We ran HSE06 hybrid DFT on a (0 0 1)-oriented low-cristobalite BeF₂ surface (t_film = 8.3 Å) and found that its EA is 2.01 eV.
We ran HSE06 hybrid DFT on a 2D sheet of Sn₂InSbTe₅ in Cmc2₁, orthorhombic (layer number N = 1) and found that its EA is 3.87 eV.
When a (0 1 0)-oriented wolframite-type ScNbO₄ surface (t_film = 11.3 Å) is calculated with DFT-LDA, the EA is 3.57 eV.
When a (1 0 0) slab of Rb₂NiCl₅ (rubidium nickel chloride) in I4mm, tetragonal (t_film = 14.1 Å) is calculated with r²SCAN+rVV10, the EA is 6.03 eV.
When the (100) surface of KGeF3 in P21/m (13.5 Å film) is calculated with r2SCAN meta-GGA, the EA is 1.41 eV.
We ran DFT (PBEsol) on a (112̄0) slab of Cs₅AuAs₂ (cesium gold arsenide) in R3̄m, rhombohedral (t_film = 15.3 Å) and found that its EA is 1.73 eV.
We ran r2SCAN meta-GGA on the (010) surface of InAl4As3Sb2 in Cm (4.2 Å film) and found that its EA is 3.60 eV.
When a (1 0 0)-oriented Sn₂SiGe₃ surface in I4̄m2, tetragonal (slab thickness 4.2 Å, H-passivated) is calculated with HSE06 hybrid DFT (remark: doubtful: this k-mesh is coarse for a metal), the EA is 3.27 eV.
We ran HSE06 hybrid DFT on a (0 1 0) slab of SrAgBiSe₃ (strontium silver bismuth selenide) in P2₁/m, monoclinic (t_film = 10.4 Å) and found that its EA is 3.72 eV.
When a (0 1 0)-oriented ordered Hg₀.₅Zn₀.₅S surface in Pmc2₁, orthorhombic (t_film = 20.7 Å) is calculated with PBEsol+U, the EA is 4.90 eV.
When the (100) surface of BaMgO2 in P4/nmm (5.9 Å film) is calculated with PBEsol+D3, the EA is 1.59 eV.
When a 2D sheet of ordered W₀.₅Mo₀.₅S₁.₅Se₀.₅ in Cm, monoclinic (layer number N = 1) is calculated with r²SCAN+D3(BJ) (remark: doubtful), the EA is 4.33 eV.
When the (100) surface of KAg2VO4 in I-42m (11.6 Å film) is calculated with r2SCAN meta-GGA, the EA is 4.06 eV.
We ran DFT (PBEsol) on a (0 1 0)-oriented cotunnite-type MnF₂ surface in Pnma, orthorhombic (t_film = 10.5 Å) (remark: not the ground state) and found that its EA is 3.91 eV.
We ran r²SCAN+rVV10+SOC on the (100) surface of Y3PSb2 in I4/mmm (4.2 Å film) and found that its EA is 3.57 eV.
We ran HSE06 hybrid DFT on the (010) surface of Ba2Zn2PAsO in Cm (10.1 Å film) and found that its EA is 2.48 eV.
We ran HSE06 hybrid DFT on a (0 0 1) slab of K₂HgCl₄ (potassium mercury chloride) in C2/m, monoclinic (t_film = 13.8 Å) and found that its EA is 2.69 eV.
We ran DFT (PBEsol) on the (110) surface of Gd3CuO6 in P-1 (8.8 Å film) (remark: doubtful: the cells may differ in a second way, such as a distortion that only some of them made, so their differences needn't come from the stated change) and found that its EA is 5.01 eV.
We ran AM05 on the (11-20) surface of ScIn2N3 in P3m1 (3.5 Å film) and found that its EA is 2.67 eV.
When a (112̄0) slab of RbPbTlBr₆ (rubidium lead thallium bromide) in P312, trigonal (t_film = 3.8 Å) is calculated with PBEsol+D3(BJ), the EA is 4.45 eV.
We ran TASK on a (1 0 0)-oriented ordered Mg₀.₅Hg₀.₅S surface in Pna2₁, orthorhombic (t_film = 7.1 Å) and found that its EA is 3.38 eV.
We ran HSEsol on a (1 1 0)-oriented intermetallic SrCaSn surface in F4̄3m, cubic (t_film = 10.9 Å) and found that its EA is 2.67 eV.
When a (0 1 0)-oriented ordered Mg₀.₅Cd₀.₅S₀.₅Se₀.₅ surface in Pmc2₁, orthorhombic (t_film = 21.5 Å) is calculated with DFT (PBEsol), the EA is 4.47 eV.
We ran HSE06 hybrid DFT on a (112̄0)-oriented ordered In₀.₅Al₀.₅Te surface in R3m, rhombohedral (t_film = 4.1 Å) (remark: doubtful: this k-mesh is coarse for a metal) and found that its EA is 4.46 eV.
We ran HISS+SOC on the (100) surface of CsPbBr3 in Cmcm (8.9 Å film) and found that its EA is 3.20 eV.
When the (11-20) surface of BeHgZn2S4 in R3m (5.6 Å film) is calculated with vdW-DF2, the EA is 4.48 eV.
We ran r²SCAN+D3(BJ)-ATM on the (11-20) surface of SrTa2O6 in P-31m (10.6 Å film) and found that its EA is 3.29 eV.
When a (1 0 1) slab of BaSr₂Sc₂O₆ (barium strontium scandium oxide) in I4/mmm, tetragonal (t_film = 12.0 Å) is calculated with DFT (PBEsol), the EA is 1.84 eV.
We ran DFT (PBEsol) on a (112̄0) slab of Cs₂K₂CdP₂ (cesium potassium cadmium phosphide) in R3̄m, rhombohedral (t_film = 14.4 Å) and found that its EA is 2.12 eV.
When a (112̄0)-oriented ordered Mg₀.₂₅Zn₀.₇₅Te surface in P3m1, trigonal (t_film = 6.5 Å) is calculated with DFT (PBEsol), the EA is 3.47 eV.
We ran PBEsol+D3 on the (010) surface of MgHg2SeTe2 in Cm (9.0 Å film) and found that its EA is 4.21 eV.
We ran HSE06 hybrid DFT on a (1 0 0)-oriented ordered In₀.₂Al₀.₈P₀.₂Sb₀.₈ surface in I4̄, tetragonal (t_film = 9.6 Å) and found that its EA is 4.29 eV.